Computed values

AgInS2 (P-4m2) by r2SCAN with spin-orbit coupling → share of Rashba's pattern in the conduction edge's spins in r2SCAN 0.00 %, share of the conduction edge's spins on one axis in r2SCAN 50 %, overall share of the conduction edge's spins on one axis in r2SCAN 50 %, valley splitting of the valence edge in r2SCAN 0.000 meV